crystal	symmetry	case	functional	remark	energy relative to the Cm ordering with 37% unlike pairs [meV atom⁻¹]
triclinic MgCd3ZnS3Se2	P1	ordered P1 structure with 45% unlike-atom pairs	HISS	doubtful: it includes the strain energy of another functional's geometry	-8.219